r²SCAN+SOC predicts that Ca3AlN3 in P21/c has a spin-orbit-induced spin splitting in the valence band of 0.00 meV, a linear-in-k valence-band spin-splitting parameter of 0.00 eV Å, a SOC-induced conduction-band spin splitting of 0.00 meV and a spin-splitting coefficient α_CB of 0.00 eV Å.